{"compound": "single W adatom on the W_0.75Zn_0.25 surface alloy on W(110) (alloyed in the top layer only)", "method": "r2SCAN+rVV10", "remark": "the added element's arrangement is assumed", "shortest distance to an W atom at the most stable adsorption site [Å]": 2.44, "Δz from the clean surface's topmost atom, at the most stable binding site [Å]": 1.56, "Bader charge at the most stable site [e]": -0.20, "absolute Hirshfeld spin moment of the adatom at its most stable site [μ_B]": 0.00}